DFT results

| crystal | symmetry | case | theory | long-wavelength refractive index (HSE06-IPA) | Δn(ω→0) (IPA on HSE06 bands) |
|---|---|---|---|---|---|
| LuBi3O6 | R3 | wavelength: 193 | HSE06 with independent particles, at long wavelengths | 2.29 | 0.034 |
| MnTiO4 | Cmmm | wavelength: 193 | HSE06 with independent particles, at long wavelengths | 2.51 | 0.194 |
| PdO2 (palladium(IV) oxide) | Pbcn, no. 60 | wavelength: 248 | HSE06 with independent particles, at long wavelengths | 2.96 | 0.365 |
| Pb4HfTiO8 | P-4b2 | wavelength: 589 | HSE06 with independent particles, at long wavelengths | 2.18 | 0.015 |
| NiKF5 | P2_12_12_1, no. 19 | wavelength: 193 | HSE06 with independent particles, at long wavelengths | 1.70 | 0.013 |
| MoInMgF6 | Imma, no. 74 | wavelength: 193 | HSE06 with independent particles, at long wavelengths | 1.61 | 0.116 |
| Pb4CuSe4I | P3m1 | wavelength: 248 | HSE06 with independent particles, at long wavelengths | 3.57 | 0.048 |
| Ga4SiS4 | I-4 | wavelength: 248 | HSE06 with independent particles, at long wavelengths | 2.51 | 0.019 |
| CaThP2 | R-3m | wavelength: 248 | HSE06 with independent particles, at long wavelengths | 3.23 | 0.206 |
| MoTl3BrF5 | Cm, no. 8 | wavelength: 193 | HSE06 with independent particles, at long wavelengths | 1.86 | 0.029 |
| Mn2CdPb2Se3Br4 | C2/m, no. 12 | wavelength: 193 | HSE06 with independent particles, at long wavelengths | 2.48 | 0.063 |
| ordered Sn0.5Ge0.5Te | Cm, no. 8 | wavelength: 2000 | HSE06 with independent particles, at long wavelengths | 5.56 | 0.359 |